DFT results

Pt2Cu [Cmcm], (010) surface, 11.5 Å film / r2SCAN+SOC / work function: 5.3 eV
(10-10) Mg2RhSi surface [No. 194], thickness t = 10.8 Å / PBEsol / work function: 3.7 eV
(110) Ga4Mg5Zn surface [No. 123], thickness t = 9.3 Å / r²SCAN (remark: doubtful: the cells may differ in a second way, such as a distortion that only some of them made, so their differences needn't come from the stated change) / work function: 3.9 eV
Ta3W2C5 [Immm], (010) surface, 8.8 Å film / HSE06 (remark: doubtful) / work function: 3.8 eV